Calculated properties

Calculations on a neutral Se interstitial in W3MoS7Se (Pm) (24-atom cell) with GFN1-xTB (tight binding) (remark: doubtful: the cells may differ in a second way, such as a distortion that only some of them made, so their differences needn't come from the stated change) yield a computed largest spacing between adjacent energy levels near the Fermi level of 0.580 eV and a computed occupied-unoccupied gap of 0.580 eV.

Calculations on a neutral Li interstitial in Sr2ScRuO6 (R-3) (30-atom cell) with r2SCAN-L (remark: not the ground state) yield a net μ_spin per cell of 8 μ_B and a highest spin moment of any atom of 1.810 μ_B.

With DFT (PBEsol), we obtain for F_O in Fr₂WOCl₅ (I4mm) (1 of 4 replaced) (remark: doubtful: the cell isn't fully relaxed) a substitution energy of 0.3 eV.

Calculations on Sc₂SnO₂ (I4/mmm) with hybrid DFT (HSE06) yield a density of electronic states g(E) within roughly 0.4 eV on either side of the Fermi level of 0.106 states/eV per atom.

Calculations on a (100)-oriented surface of Co₅NiAl₆ (P2/m) (12.0 Å thin film) with DFT (PBEsol) yield a density of electronic states g(E) within roughly 0.2 eV on either side of the Fermi level of 0.521 states/eV per atom.

Calculations on a neutral Cu interstitial in half-Heusler MgCuSb (F-43m) (24-atom cell) with DFT (r2SCAN) yield a maximum displacement of a host atom from its unrelaxed position of 0.077 angstrom.

With hybrid DFT (HSE06), we obtain for the (100) surface of RbKBi2O4 (C2) (6.5 Å film) a computed lowest direct band-gap energy E_dir of 3.399 eV.

With r2SCAN+rVV10, we obtain for Li substituting for Pd in Zr2PdAu3 (P4mm) (1 in 4) a substitution energy of 1.4 eV.

With OFR2, we obtain for Zr_Ir in rutile IrO₂ (1 of 8 replaced) a density of electronic states g(E) within roughly 0.4 eV on either side of the Fermi level of 0.457 states/eV per atom.

Calculations on a (100)-oriented surface of BaPdSn₃ (I4mm) (9.8 Å thin film) with BEEF-vdW (remark: doubtful: it includes the strain energy of another functional's geometry) yield a specific surface energy of 0.6 J m⁻².

With PET-OMat-S (machine-learned potential), we obtain for Ba₃RuN₃ (P6₃/m) a V/N of 24 Å³/atom.

With DFT (r2SCAN), we obtain for N_O in SrScPO (Pmc2₁) (1 of 8 replaced) a substitution energy of 4.9 eV.

Calculations on a (100)-oriented surface of Pt₅Sn (C2/m) (8.3 Å thin film) with hybrid DFT (HSE06) (remark: doubtful: it includes the strain energy of another functional's geometry) yield a specific surface energy of 1.8 J m⁻².

Calculations on Fe_Si in Cu₂SiS₃ (Cmc2₁) (1 of 6 replaced) with HSE06+SOC yield a computed largest spacing between adjacent energy levels near the Fermi level of 1.085 eV, a net μ_spin per cell of 3.999 μ_B, a highest spin moment of any atom of 3.657 μ_B and a maximum absolute local orbital moment of 0.057 μ_B. Measurements on undoped Cu2SiS3 (phase not stated) find a band gap of 2.56 eV.

Calculations on In_Ru in Ba₂LaRuO₆ (R3̄) (1 of 4 replaced) with vdW-DF2 (remark: not the ground state; doubtful: it includes the strain energy of another functional's geometry) yield a substitution energy of 1.8 eV.

With r2SCAN+rVV10, we obtain for a (010)-oriented surface of In₄NP₂As (Cm) (8.0 Å thin film) a specific surface energy of 0.7 J m⁻².

Calculations on ordered LaTe₀.₇₅S₀.₂₅ (R3̄m) with PET-OMat-S (machine-learned potential) (remark: without LO-TO splitting) yield a highest-frequency Γ mode without LO–TO splitting of 240 1/cm.

Calculations on Tc₂P₃ (C2/m) with hybrid DFT (HSE06) yield a density of electronic states g(E) within roughly 0.2 eV on either side of the Fermi level of 0.179 states/eV per atom.

With r2SCAN+SOC, we obtain for a (101)-oriented surface of Zr₄RuRh (P4/mmm) (9.4 Å thin film) (remark: doubtful: it includes the strain energy of another functional's geometry) a specific surface energy of 2.0 J m⁻².

With PBEsol+DMFT, we obtain for Li_Cu in eta-Ti₄Cu₂O (1 of 8 replaced) a largest long-lived d-shell local moment in the paramagnetic state of 0.455 μ_B and a largest equal-time local magnetic moment of any d shell of 1.700 μ_B.

With DFT (r2SCAN), we obtain for a neutral Ta-on-V antisite in Ta2V3Ni (R-3m) (24-atom cell, from the pure elements) a ΔEf of 0.6 eV.

With HSE06+D3, we obtain for a sheet of Sn2TeSe6 (C2/m) (2 layers) an energy of cleavage of 0.2 J m⁻².

With DFT (PBEsol), we obtain for a (100)-cut slab of Pd₂Au₃In₂ (thickness t ≈ 9 Å (ordered-cell indices), Ag substitution at the outermost Pd sites) an E_vac − EF of 4.4 eV.

Calculations on Ta₈CuN₉ (R3m) (two solute atoms near each other) with DFT (r2SCAN) yield a density of electronic states g(E) within roughly 0.4 eV on either side of the Fermi level of 0.244 states/eV per atom and a defect pairing energy (negative when pairing is favourable) of -1.078 eV.